Computed values

SrRhCuGe2 (I-4m2)
functional: r²SCAN
plasma frequency ωp: 4.96 eV
Fermi-surface rms average of vF: 5.54 ×10⁵ m/s
ρλ: 11.7 ×10⁻¹⁶ Ω m²
ωp,min: 4.85 eV
maximum plasma frequency: 5.01 eV
resistivity–mean free path product along the best axis: 10.8 ×10⁻¹⁶ Ω m²

RbPbInCl6 (P-31c)
functional: r2SCAN+rVV10 shifted to the HSE06 gap
direct absorption onset at α = 1 μm⁻¹: 4.86 eV
theoretical E_onset − Eg: 0.16 eV
direct absorption onset at α = 10 μm⁻¹: 4.91 eV
direct-transition absorption coefficient α(589 nm): 0.00 per μm
ideal PCE at 0.5 μm absorber thickness (direct transitions only): 0.0 %